Calculated properties

We ran transition-state theory on RPBE//r2SCAN+rVV10 on the reaction SiH4(g) → SiH3* + H* (dissociative adsorption) at the two atoms of one dimer (bare Ge and bare Ge) on clean strained Ge(001)-(2×1), ε∥ = −3.0% (lateral cell area of 2.41 nm²) (remark: r2SCAN+rVV10 missed its lab check on barriers) and found that its log10 of the rate in s⁻¹ per unoccupied site for gas-phase reactant at 1 Torr crossing the barrier at 300 °C is -4.5, its log10 of the rate in s⁻¹ per unoccupied site for gas-phase reactant at 1 Torr crossing the barrier at 400 °C is -3.4 and its log10 of the rate in s⁻¹ per unoccupied site for gas-phase reactant at 1 Torr crossing the barrier at 500 °C is -2.5.

We ran transition-state theory on r2SCAN+rVV10 on the etch step (*Si)2(*SiH)GeF + HF(g) → (*Si)(*SiH)GeF2 + *SiH (HF breaking the Ge-Si back bond; Ge in place of the reacting Si atom) on dimer-reconstructed Si(100)-(2×1) surface with each dimer atom capped by one H (A = 1.18 nm² per surface cell) (remark: this method missed its lab check on barriers) and found that its base-10 logarithm of the forward rate per unoccupied site in s⁻¹, from the gas at 1 Torr, 25 °C is -17.4, its base-10 logarithm of the forward rate per unoccupied site in s⁻¹, from the gas at 1 Torr, 250 °C is -8.6, its base-10 logarithm of the forward rate per unoccupied site in s⁻¹, from the gas at 1 Torr, 600 °C is -3.8, its log10 of the first-order rate constant in s⁻¹ for reaction of the adsorbed reactant at 25 °C is -16.3, its log10 of the first-order rate constant in s⁻¹ for reaction of the adsorbed reactant at 250 °C is -3.9 and its log10 of the first-order rate constant in s⁻¹ for reaction of the adsorbed reactant at 600 °C is 2.8.

When the etch step (*O)3Si(OCH3) + H2O(g) → (*O)2Si(OCH3)(OH) + *OH (H2O breaking the Si-O back bond) on α-cristobalite SiO2(101) surface with 4.9 single silanols/nm² (1.63 nm² slab model) is calculated with transition-state theory on r2SCAN+rVV10 (remark: this method missed its lab check on barriers), the log10 of the forward rate per vacant site (s⁻¹) from the gas at a reactant partial pressure of 1 Torr and 250 °C is -8.8, the log10 of the forward rate per vacant site (s⁻¹) from the gas at a reactant partial pressure of 1 Torr and 600 °C is -4.5, the base-10 logarithm of the first-order rate constant in s⁻¹ for reaction of the adsorbed reactant at 25 °C is -16.9, the base-10 logarithm of the first-order rate constant in s⁻¹ for reaction of the adsorbed reactant at 250 °C is -4.4 and the base-10 logarithm of the first-order rate constant in s⁻¹ for reaction of the adsorbed reactant at 600 °C is 2.3.

We ran transition-state theory on rev-vdW-DF2//r2SCAN+rVV10 on the etch step (*N)SiF3 + COF2(g) → *N(COF) + SiF4(g) (COF2 breaking the last Si-N back bond; once the site has reacted with 2 HF) on amorphous Si3N4 with 4.3 F and 4.3 NH per nm² (at the Si that starts bonded to F at 1.57, F at 1.58, F at 1.58 and N at 1.67 Å, whose 1.67 Å bond breaks, 1.16 nm² cell) (remark: r2SCAN+rVV10 missed its lab check on barriers; its edge-sharing tetrahedra may be unusually reactive; one patch of a glass that a learned potential made; one site of one small amorphous model; the surface is metastable, as it has a lower form) and found that its log10 of the forward rate per vacant site (s⁻¹) from the gas at a reactant partial pressure of 1 Torr and 25 °C is -27.0, its log10 of the forward rate per vacant site (s⁻¹) from the gas at a reactant partial pressure of 1 Torr and 250 °C is -15.5, its log10 of the forward rate per vacant site (s⁻¹) from the gas at a reactant partial pressure of 1 Torr and 600 °C is -9.1, its base-10 logarithm of the first-order rate constant in s⁻¹ for reaction of the adsorbed reactant at 25 °C is -23.0, its base-10 logarithm of the first-order rate constant in s⁻¹ for reaction of the adsorbed reactant at 250 °C is -8.9 and its base-10 logarithm of the first-order rate constant in s⁻¹ for reaction of the adsorbed reactant at 600 °C is -1.4.

We ran transition-state theory on ωB97M-V//r2SCAN+rVV10 on the ligand transfer F* + BCl3 → Cl* + BFCl2, which hands Cl to a top In atom (originally bonded to 6 F) on (01-12) InF3 surface (A = 1.17 nm² per surface cell) (remark: r2SCAN+rVV10 missed its lab check on barriers; a lower path may exist; the saddle may be that of another motion) and found that its base-10 logarithm of the forward rate per unoccupied site in s⁻¹, from the gas at 1 Torr, 350 °C is 4.2, its log10 of the first-order rate constant in s⁻¹ for reaction of the adsorbed reactant at 150 °C is 11.7 and its log10 of the first-order rate constant in s⁻¹ for reaction of the adsorbed reactant at 250 °C is 12.0.

When the reaction SiHCl3(g) → SiCl3* + H* (dissociative adsorption) at the two atoms of one dimer (bare Ge and bare Ge) on clean Si(001)-(2×1) surface (lateral cell area of 2.36 nm²) is calculated with transition-state theory on rev-vdW-DF2//r2SCAN+rVV10 (remark: r2SCAN+rVV10 missed its lab check on barriers), the log10 of the rate in s⁻¹ per unoccupied site for gas-phase reactant at 1 Torr crossing the barrier at 400 °C is -0.7, the log10 of the rate in s⁻¹ per unoccupied site for gas-phase reactant at 1 Torr crossing the barrier at 600 °C is -0.2, the log10 of the rate in s⁻¹ per unoccupied site for gas-phase reactant at 1 Torr crossing the barrier at 800 °C is 0.1, the log10 of the rate in s⁻¹ per unoccupied site for gas-phase reactant at 1 Torr crossing the barrier at 1000 °C is 0.4, the log₁₀ of the first-order rate constant for reaction from the adsorbed state, in s⁻¹, at 400 °C is 7.3 and the log₁₀ of the first-order rate constant for reaction from the adsorbed state, in s⁻¹, at 600 °C is 8.3.

We ran transition-state theory on rev-vdW-DF2//r2SCAN+rVV10 on the reaction AsH3(g) → AsH2* + H* (dissociative adsorption; AsH2 goes to the Ga atom and H to the As atom) at two bonded surface atoms (bare Ga and bare As) on bare GaAs(110) surface (lateral cell area of 1.35 nm²) (remark: r2SCAN+rVV10 missed its lab check on barriers) and found that its log10 of the rate in s⁻¹ per unoccupied site for gas-phase reactant at 1 Torr crossing the barrier at 400 °C is -2.5, its log10 of the rate in s⁻¹ per unoccupied site for gas-phase reactant at 1 Torr crossing the barrier at 550 °C is -1.5, its log10 of the rate in s⁻¹ per unoccupied site for gas-phase reactant at 1 Torr crossing the barrier at 700 °C is -0.8, its log₁₀ of the first-order rate constant for reaction from the adsorbed state, in s⁻¹, at 400 °C is 4.4, its log₁₀ of the first-order rate constant for reaction from the adsorbed state, in s⁻¹, at 550 °C is 5.9 and its log₁₀ of the first-order rate constant for reaction from the adsorbed state, in s⁻¹, at 700 °C is 6.9.

When the reaction SiHCl3(g) → SiHCl2* + Cl* (dissociative adsorption) at the two atoms of one dimer (bare Si and bare Si) on otherwise H-covered Si(001)-2×1, with one P atom just under the site (2.36 nm² cell) is calculated with transition-state theory on r2SCAN+rVV10 (remark: this method missed its lab check on barriers), the log10 of the rate in s⁻¹ per unoccupied site for gas-phase reactant at 1 Torr crossing the barrier at 400 °C is 1.0, the log10 of the rate in s⁻¹ per unoccupied site for gas-phase reactant at 1 Torr crossing the barrier at 600 °C is 1.0, the log10 of the rate in s⁻¹ per unoccupied site for gas-phase reactant at 1 Torr crossing the barrier at 800 °C is 1.0, the log10 of the rate in s⁻¹ per unoccupied site for gas-phase reactant at 1 Torr crossing the barrier at 1000 °C is 1.1, the log₁₀ of the first-order rate constant for reaction from the adsorbed state, in s⁻¹, at 400 °C is 9.5 and the log₁₀ of the first-order rate constant for reaction from the adsorbed state, in s⁻¹, at 600 °C is 9.9.

When the etch step CCl4(g) → CCl3 (near the surface, with no covalent bond to it) + Cl (on 2 Hf), where the CCl3 is held as a cation (CCl4 breaking its C-Cl bond) on clean monoclinic HfO2(001) surface (A = 1.06 nm² per surface cell) is calculated with transition-state theory on r2SCAN+rVV10 (remark: not checked against measurements; the surface is metastable, as it has a lower form), the base-10 logarithm of the forward rate per unoccupied site in s⁻¹, from the gas at 1 Torr, 25 °C is 3.3, the base-10 logarithm of the forward rate per unoccupied site in s⁻¹, from the gas at 1 Torr, 250 °C is 2.7, the base-10 logarithm of the forward rate per unoccupied site in s⁻¹, from the gas at 1 Torr, 600 °C is 2.6, the log10 of the first-order rate constant in s⁻¹ for reaction of the adsorbed reactant at 25 °C is 3.7, the log10 of the first-order rate constant in s⁻¹ for reaction of the adsorbed reactant at 250 °C is 7.6 and the log10 of the first-order rate constant in s⁻¹ for reaction of the adsorbed reactant at 600 °C is 9.6.

When the reaction AsH3(g) → AsH2* + H* (dissociative adsorption) at the two atoms of one dimer (bare Si and bare Si) on bare Si0.75Ge0.25(001)-2×1 surface (lateral cell area of 2.41 nm²) is calculated with transition-state theory on rev-vdW-DF2//r2SCAN+rVV10 (remark: r2SCAN+rVV10 missed its lab check on barriers; one random arrangement of the alloy), the log10 of the rate in s⁻¹ per unoccupied site for gas-phase reactant at 1 Torr crossing the barrier at 400 °C is 3.8, the log10 of the rate in s⁻¹ per unoccupied site for gas-phase reactant at 1 Torr crossing the barrier at 600 °C is 3.5, the log10 of the rate in s⁻¹ per unoccupied site for gas-phase reactant at 1 Torr crossing the barrier at 800 °C is 3.4, the log10 of the rate in s⁻¹ per unoccupied site for gas-phase reactant at 1 Torr crossing the barrier at 1000 °C is 3.3, the log₁₀ of the first-order rate constant for reaction from the adsorbed state, in s⁻¹, at 400 °C is 8.6 and the log₁₀ of the first-order rate constant for reaction from the adsorbed state, in s⁻¹, at 600 °C is 9.5.

When the reaction O-ZrCl3* + H2O → O-ZrCl2(OH)* + HCl (co-reactant's ligand exchange; following O-H* + ZrCl4 → O-ZrCl3* + HCl; the grafted Zr is bonded to one O and one OH of the surface) on amorphous InGaZnO4 with 6.9 OH per nm² (1.16 nm² cell) is calculated with transition-state theory on r2SCAN+rVV10 (remark: this method missed its lab check on barriers; a higher saddle may lie on the way; one patch of a glass that a learned potential made; other bonds change too; the products lie above the transition state; the reference surface relaxed to a lower form), the log10 of the rate in s⁻¹ per unoccupied site for gas-phase reactant at 1 Torr crossing the barrier at 200 °C is 1.1, the log10 of the rate in s⁻¹ per unoccupied site for gas-phase reactant at 1 Torr crossing the barrier at 300 °C is 1.5, the log10 of the rate in s⁻¹ per unoccupied site for gas-phase reactant at 1 Torr crossing the barrier at 400 °C is 1.8, the log₁₀ of the first-order rate constant for reaction from the adsorbed state, in s⁻¹, at 100 °C is -0.6, the log₁₀ of the first-order rate constant for reaction from the adsorbed state, in s⁻¹, at 200 °C is 2.4 and the log₁₀ of the first-order rate constant for reaction from the adsorbed state, in s⁻¹, at 300 °C is 4.3.

When the reaction SiH4(g) → SiH3* + H* (dissociative adsorption; SiH3 goes to the C atom and H to the Si atom) at an atom of a step's edge and a top atom bonded to it (bare C and bare Si) on otherwise H-covered 4H-SiC(0001) with bilayer steps (2.62 nm² cell) is calculated with transition-state theory on HSE06-D3(BJ)//r2SCAN+rVV10 (remark: r2SCAN+rVV10 missed its lab check on barriers), the log10 of the rate in s⁻¹ per unoccupied site for gas-phase reactant at 1 Torr crossing the barrier at 1100 °C is 3.8, the log10 of the rate in s⁻¹ per unoccupied site for gas-phase reactant at 1 Torr crossing the barrier at 1350 °C is 3.7, the log10 of the rate in s⁻¹ per unoccupied site for gas-phase reactant at 1 Torr crossing the barrier at 1600 °C is 3.6, the log₁₀ of the first-order rate constant for reaction from the adsorbed state, in s⁻¹, at 1100 °C is 11.1, the log₁₀ of the first-order rate constant for reaction from the adsorbed state, in s⁻¹, at 1350 °C is 11.1 and the log₁₀ of the first-order rate constant for reaction from the adsorbed state, in s⁻¹, at 1600 °C is 11.1.